DFT results

The reaction O-H* + MoOCl4 → O-MoOCl3* + HCl at a full inhibitor layer of bis(dimethylamino)dimethylsilane (bound by SiMe2(NMe2)2 + H* → SiC4H12N* + C2H7N; 2.1 per nm²), less one molecule per cell, on amorphous SiO2 surface with an OH density of 4.1 nm⁻² (1.45 nm² periodic slab model) was studied in rev-vdW-DF2//r²SCAN+rVV10 (remark: not checked against measurements; one patch of a glass that a learned potential made; the adsorbed precursor is ionized, so this holds only at about one per cell; the reference layer relaxed to a lower form; the slab has a lower form), where its activation barrier relative to the adsorbed state equals 0.99 eV.